GGA-PBEsol predicts that cubic CdPdTi6 (Pm-3, #200) (remark: without LO-TO splitting) has a maximum zone-center phonon frequency (no LO-TO splitting) of 292 cm^-1.